Computed values

Formula, Functional, Remark, Migration barrier of the pair of substitutional Ir and a vacancy on Ru sites (along [1-210]) [eV], Migration barrier of the pair of substitutional Ir and a vacancy on Ru sites (along [10-1-2]) [eV]
Ir diffusion along the (10-11)[1-210] symmetric tilt grain boundary in hcp Ru, DFT (r2SCAN), this method missed its lab check, 1.97, 2.72